DFT results

| Compound | Space group | Theory | Formation enthalpy [eV per atom] |
|---|---|---|---|
| La2FeSi3 | No. 69 | DFT (r2SCAN) | -0.66 |